DFT results

According to DFT-PBE, an ultrathin sheet of InI (-0.5% uniaxial strain in its plane, at right angles to a shortest lattice vector) (remark: doubtful) has a hole effective mass (harmonic mean over directions) of 0.277 m₀.
According to DFT-HSE06, H2CoO2 (P-3m1) has a net magnetic moment μ of 0.60 Bohr magnetons per atom.